First-principles data

At the HSE06 level, Bi substituting for Sn in Li2SnI4 in P-1 (1 in 5) shows a M_tot per cell of 1 μB and a largest single-site spin moment (m_max) of 0.539 μB.
According to r2SCAN, a neutral Si vacancy (8-fold site) in SrRh4Si3 in P4/mmm (32-atom cell) has an average outward displacement of the defect's nearest neighbors of -0.006 Å and a maximum change in position of a host atom of 0.060 Å.
According to TM, the (10-11) surface of PtAg in R-3m (9.6 Å film) (remark: doubtful: it includes the strain energy of another functional's geometry) has a surface energy σ of 1.77 J/m².
According to r²SCAN+rVV10, a (010)-oriented surface of monoclinic strontium iron nitride (SrFeN2) in P2_1/c (t_film = 15.3 Å) has a N(E) within ~0.2 eV of EF of 0.441 states/eV per atom.
At the HISS level, the orthorhombic Mo-Rh-Ni compound Mo2RhNi(110) surface in Pmmm (t_film = 4.4 Å) shows a N(E) within ~0.2 eV of EF of 0.573 states/eV per atom.
According to r2SCAN, the point defect Cl_C (next to 4 Hf, 1 Nb and 1 Ta) in tetragonal ordered HfTa0.5Nb0.5C2 in I4/mmm (1 of 16 replaced) has a unit-cell edge length a of 4.595 Å, a cell parameter along the c axis of 9.168 Å, an average distance from the dopant site to its 6 nearest neighbors of 2.496 Å and a lattice volume change on a per-atom basis of 2.824 %.
At the PBEsol level, the tetragonal Sc-Hf-Co compound ScHfCo2(110) surface in P4/mmm (t_film = 6.6 Å) shows a surface energy σ of 1.96 J/m².
According to HSE06, Si substituting for Cu in Cu2SnTe3 in Cm (1 in 10) has a N(E) within ~0.4 eV of EF of 0.176 states/eV per atom.